First-principles data

When hexagonal nickel selenide in P6_3/mmc is calculated with r2SCAN linear response, mean field, the T_N^MFA (linear response) is 726 K.

We ran r2SCAN linear response, mean field on perovskite yttrium orthoferrite (transition: Néel) and found that its T_N^MFA (linear response) is 860 K.

When AgPdF3 in R-3c is calculated with r2SCAN linear response, mean field, the T_N^MFA (linear response) is 663 K.

We ran r2SCAN+U linear response on vanadium monoxide in C2/m (transition: Néel) and found that its T_N^MFA (linear response) is 1303 K, its paramagnetic Curie temperature θp from linear-response theory is -1636 K, its linear-response magnon bandwidth W is 323 meV and its spin-wave velocity (linear response) is 92.0 km s⁻¹.

We ran PBE+U linear response, mean field on Tl2NiPdF6 in P4/mmm (transition: Néel) and found that its T_N^MFA (linear response) is 717 K.

We ran r2SCAN linear response, mean field on PrCrO4 in I41/amd and found that its T_N^MFA (linear response) is 41 K.

We ran r2SCAN linear response, mean field on Cs2NiF5 in P4/mmm (transition: Néel) and found that its T_N^MFA (linear response) is 331 K.

We ran PBE+U linear response, mean field on Cs2CoVCl6 in P-3m1 (transition: Néel) and found that its T_N^MFA (linear response) is 317 K.

When CaFe2S4 in C2/c (transition: Néel) is calculated with r2SCAN linear response, mean field, the T_N^MFA (linear response) is 1701 K.

We ran PBE+U linear response, mean field on chalcopyrite AgFeSe2 (transition: Néel) and found that its T_N^MFA (linear response) is 965 K.

We ran r2SCAN linear response, mean field on Na2CoS2 in Ibam and found that its T_N^MFA (linear response) is 474 K.

We ran r2SCAN linear response, mean field on vanadium phosphorus trisulfide in R-3 and found that its T_N^MFA (linear response) is 900 K.